We ran r2SCAN+rVV10 on a surface Ir atom (bonded to 9 Ir, and to N and Ti of the adsorbate; 0.2 Å above the adsorbate-free surface's top heavy atom; one of 2 alike) beside the adsorbed product of the step Ti(NMe2)4 → Ti(NMe2)3* + NMe2* on bare Ir(111) surface (coverage 0.98 × 10¹⁴ cm⁻²) (remark: the product may have lower forms) and found that its shortest bond length Ir-Ir is 2.67 Å, its longest bond length Ir-Ir is 2.86 Å, its bond length Ir-N (to the adsorbate) is 2.16 Å and its bond length Ir-Ti (to the adsorbate) is 2.69 Å.